Simulation summary

With PBEsol on r²SCAN geometries, we obtain for the model's 8 Mo atoms bonded to eight Mo and two O in the electrode in a stack of monoclinic HfO2(010) sandwiched between Mo(110) electrodes with 5.6 additional O atoms/nm² (remark: atoms' shifts narrowly missed their lab check; one small model of the interface) an initial-state ⟨ΔEB⟩ of Mo 3d referenced to the mean line inside the electrode of 0.21 eV, a lowest Mo 3d binding energy shift without final-state screening, with zero at the mean line in the electrode interior of 0.03 eV and a highest Mo 3d binding energy shift in the initial-state approximation, relative to the average binding energy in the electrode interior of 0.40 eV.